Within BLYP, MgCa3OF6 (Pmn2_1) (remark: doubtful: it includes the strain energy of another functional's geometry) is found to have a Mg4OF6–Ca4OF6 mixing energy (P42/nmc endmembers as reference) of 20.09 meV atom⁻¹.